Computed values

Task: estimate the HISS + transition-state theory with r2SCAN prefactors result for an O vacancy capturing one H in amorphous In-Zn-O (In:Zn = 1:1) (mean over sites) (remark: a learned potential made the glass; not checked against measurements; only 9 of 21 sites gave a value; in r2SCAN it would probably ionise first at some sites).
Answer: log10 of the lowest-barrier hop's rate per second (charge +1, H moves among the metals, at 100 °C) -6.5, log10 of the lowest-barrier hop's rate per second (charge +1, H moves among the metals, at 250 °C) -0.8 and log10 of the lowest-barrier hop's rate per second (charge +1, H moves among the metals, at 400 °C) 2.4

Q: What does HSE06 (relaxed in HSE06) + transition-state theory with r2SCAN prefactors give for an O vacancy occupied by two H in amorphous Ga-Zn oxide with Ga:Zn = 1:1 (mean over sites) (remark: a learned potential made the glass; not checked against measurements)?
A: The log10 of the lowest-barrier hop's rate per second (charge 0, from two H on metals to one H on metal and a hydroxyl, at 100 °C) is -6.7, the log10 of the lowest-barrier hop's rate per second (charge 0, from two H on metals to one H on metal and a hydroxyl, at 250 °C) is -1.1 and the log10 of the lowest-barrier hop's rate per second (charge 0, from two H on metals to one H on metal and a hydroxyl, at 400 °C) is 2.1.

Task: estimate the HSE06 (relaxed in HSE06) + transition-state theory with r2SCAN prefactors result for interstitial H in amorphous In-Zn oxide (In:Zn = 2:1) (mean over sites) (remark: a learned potential made the glass; not checked against measurements; in r2SCAN it would probably ionise first at some sites; a larger cell would probably lower r2SCAN's barrier at some sites).
Answer: log10 of the lowest-barrier hop's rate per second (charge -1, H moves among the metals, at 100 °C) 0.2, log10 of the lowest-barrier hop's rate per second (charge -1, H moves among the metals, at 250 °C) 3.9 and log10 of the lowest-barrier hop's rate per second (charge -1, H moves among the metals, at 400 °C) 6.0

Q: What does DD-PBE0 + transition-state theory with r2SCAN prefactors give for O-vacancy defect in a-In-Ga-Zn-O of metal composition In:Ga:Zn = 5:1:3 (atomic) (mean over sites) (remark: a learned potential made the glass; not checked against measurements; in r2SCAN it would probably ionise first at most sites; a larger cell would probably lower r2SCAN's barrier at most sites)?
A: The log10 of the lowest-barrier hop's rate per second (charge 0, the vacancy moves, at 100 °C) is -10.4, the log10 of the lowest-barrier hop's rate per second (charge 0, the vacancy moves, at 250 °C) is -3.5 and the log10 of the lowest-barrier hop's rate per second (charge 0, the vacancy moves, at 400 °C) is 0.4.

Task: estimate the r2SCAN + transition-state theory result for an O vacancy holding two H in amorphous In-Ga-Zn oxide (In:Ga:Zn = 10:1:1) (mean over sites) (remark: a learned potential made the glass; not checked against measurements; in r2SCAN it would probably ionise first at some sites).
Answer: log10 of the lowest-barrier hop's rate per second (charge 0, H moves among the metals, at 100 °C) -0.3, log10 of the lowest-barrier hop's rate per second (charge 0, H moves among the metals, at 250 °C) 3.5 and log10 of the lowest-barrier hop's rate per second (charge 0, H moves among the metals, at 400 °C) 5.5

Task: estimate the HSE06 (relaxed in HSE06) + transition-state theory with r2SCAN prefactors result for oxygen vacancy in amorphous indium–gallium oxide (In:Ga atomic ratio 1:2) (mean over sites) (remark: a learned potential made the glass; not checked against measurements).
Answer: log10 of the lowest-barrier hop's rate per second (charge +2, the vacancy moves, at 100 °C) 3.4, log10 of the lowest-barrier hop's rate per second (charge +2, the vacancy moves, at 250 °C) 6.0 and log10 of the lowest-barrier hop's rate per second (charge +2, the vacancy moves, at 400 °C) 7.6

Task: estimate the HISS + transition-state theory with r2SCAN prefactors result for an O vacancy holding two H in amorphous Ga-Zn oxide (Ga:Zn = 5:1) (mean over sites) (remark: a learned potential made the glass; not checked against measurements).
Answer: log10 of the lowest-barrier hop's rate per second (charge 0, from two H on metals to one H on metal and a hydroxyl, at 100 °C) -7.8, log10 of the lowest-barrier hop's rate per second (charge 0, from two H on metals to one H on metal and a hydroxyl, at 250 °C) -1.8 and log10 of the lowest-barrier hop's rate per second (charge 0, from two H on metals to one H on metal and a hydroxyl, at 400 °C) 1.6

Q: What does HISS + transition-state theory with r2SCAN prefactors give for an interstitial H2 molecule in a-InGaZnO of composition In:Ga:Zn = 2:1:1 (mean over sites beside voids) (remark: a learned potential made the glass; not checked against measurements)?
A: The log10 of the lowest-barrier hop's rate per second (charge 0, from H2 to one H on metal and a hydroxyl, at 100 °C) is 4.1, the log10 of the lowest-barrier hop's rate per second (charge 0, from H2 to one H on metal and a hydroxyl, at 250 °C) is 6.4 and the log10 of the lowest-barrier hop's rate per second (charge 0, from H2 to one H on metal and a hydroxyl, at 400 °C) is 7.6.